Simulation summary

We ran DFT-r2SCAN on SnSi7C2 (No. 8) and found that its lattice constant a is 11.98 Å, its lattice constant b is 3.624 Å, its lattice constant c is 8.902 Å, its density is 3.321 g/cm³, its mean distance to the nearest neighbour is 2.118 Å and its β of the conventional cell is 118.6 °.

When Pd7Mo (No. 139) is calculated with DFT-r2SCAN, the lattice constant a is 3.919 Å, the lattice constant c is 15.51 Å, the density is 11.72 g/cm³, the mean distance to the nearest neighbour is 2.723 Å, the shortest distance from Pd to its first shell of neighbours is 2.707 Å and the longest distance from Pd to its first shell of neighbours is 2.824 Å.